Simulation summary

vanadium dihydride in contact with α-Ga₂O₃(11-20); r²SCAN; interface energy: -1.70 J/m²
rubidium germanium iodide (110) with a ScAlN₂(010) [wurtzite (10-10)] overlayer; r2SCAN+rVV10; work of separation: 1.28 J/m²; shortest distance across: 1.85 Å; interface dipole: -3.37 eV
ruthenium(0001) with a rhombohedral alumina(0001) overlayer; r2SCAN+rVV10 (remark: this method missed its lab check); static permittivity of the film's bulk crystal along the normal: 11.2; electronic permittivity of the film's bulk crystal along the normal: 3.08
indium arsenide (100)/copper aluminum ditelluride (001) heterojunction, fit 2; HSE06 (remark: not checked against measurements); valence offset (film less substrate): -0.40 eV; conduction offset (film less substrate): -2.22 eV
rhombohedral alumina(0001) with a Sc₅Si₃(0001) overlayer; r2SCAN+rVV10 (remark: this method failed a lab check: work of separation); work of separation: 2.86 J/m²
VIr in contact with zinc oxide (10-10); r²SCAN; interface energy: 1.36 J/m²
Sb₂Te(0001)/hexagonal cadmium sulfide (11-20); r2SCAN+rVV10 with HSE06 band edges (remark: this method failed a lab check: a barrier's change between two metals on one substrate); electron barrier: 0.52 eV; hole barrier: 1.67 eV
crystalline Nb₃ScC₄/hafnium oxide, with 2 interfacial O atoms per nm²; r2SCAN with HSE06 band edges (remark: a learned potential made the glass; doubtful); hole barrier: 4.214 eV